Computed values

Crystal; Space group; Case; Functional; Remark; Result
H-terminated InN(0001) apart from the reaction site; -; reaction InCH3(g) + NH2* → NH(InH(CH3))* (insertion in a surface bond) at a surface In atom, H on three top atoms in four, a neighbouring In bears H, 1.30 nm² cell; transition-state theory on r2SCAN+rVV10; "not checked against measurements; a higher saddle may lie on the way; the path was followed in a higher electronic state; the surface rearranged as it relaxed"; "log10 of the rate constant of crossing the barrier in s⁻¹ (from the adsorbed state, 400 °C) -3.1; log10 of the rate constant of crossing the barrier in s⁻¹ (from the adsorbed state, 550 °C) -0.1; log10 of the rate constant of crossing the barrier in s⁻¹ (from the adsorbed state, 700 °C) 1.9"
hexagonal La2O3; P-3m1; Hf on La's site next to a vacancy of La, charge -3, spin 1/2, about C1 symmetry, nucleus: La with 7 O at 2.32 to 2.90 Å, 3.75 Å from the atom with the most spin; r2SCAN on HSE06 geometries; "not fully relaxed; probably depends on the cell's size"; net spin on the atom (in its Voronoi cell) 0.102 electrons